| crystal | case | functional | remark | result |
|---|---|---|---|---|
| a-Si:H (38 at.% H, ρ = 1.868 g/cm³) | - | r²SCAN+rVV10 | a learned potential made the glass | optical dielectric constant 8.78; total static dielectric constant 10.1 |
| a-Sn0.64Si0.24Ga0.12Ox | - | r²SCAN | a learned potential made the glass | static relative permittivity ε_r 11.218 |
| amorphous silicon-boron-carbon (17 at.% Si, 53 at.% B and 30 at.% C, ρ = 1.852 g/cm³) | - | r²SCAN+rVV10 | a learned potential made the glass | average distance between bonded atoms 1.784 Å; formation energy 0.409 eV per atom; pressure -6.809 GPa |
| a-Zn0.29Sn0.28Zr0.22Al0.21Ox | - | r²SCAN+rVV10 | a learned potential made the glass; this method failed its lab check; its conductivities tend to be low | Allen-Feldman thermal conductivity at 300 K 0.868 W/mK; coefficient of thermal diffusivity at 300 K 0.345 mm²/s |
| amorphous aluminum-nitrogen-oxygen (42.9 at.% Al, 14.3 at.% N and 42.9 at.% O) | F replacing O, average over sites | HSE06 | this method failed its lab check in oxides; a learned potential made the glass | trap level E_t − E_v (-/0) 3.41 eV; trap depth E_c − E_t (-/0) 1.16 eV |
| a-Si-La-O-N (cation ratio Si:La = 88:12, N/(N+O) = 0.75) | - | r²SCAN+rVV10 | a learned potential made the glass | density (d) 3.540 g/cc; Young's modulus (Y) 176.986 GPa; average cation CN 4.343; average distance between bonded atoms 1.885 Å; formation energy -1.608 eV per atom |
| amorphous Si50Hf27Al23 oxynitride with 50% N | - | r²SCAN+rVV10 | a learned potential made the glass | vibrational specific heat (harmonic, T = 100 K) 0.146 J g⁻¹ K⁻¹; vibrational specific heat (harmonic, T = 150 K) 0.236 J g⁻¹ K⁻¹; vibrational specific heat (harmonic, T = 200 K) 0.314 J g⁻¹ K⁻¹; vibrational specific heat (harmonic, T = 250 K) 0.380 J g⁻¹ K⁻¹; vibrational specific heat (harmonic, T = 300 K) 0.433 J g⁻¹ K⁻¹; vibrational specific heat (harmonic, T = 400 K) 0.511 J g⁻¹ K⁻¹ |
| amorphous Sb18As8Te47Se27 | - | r²SCAN+rVV10 | a learned potential made the glass; this method failed its lab check; its conductivities tend to be low | thermal conductivity (Allen-Feldman, 600 K) 0.145 W/mK |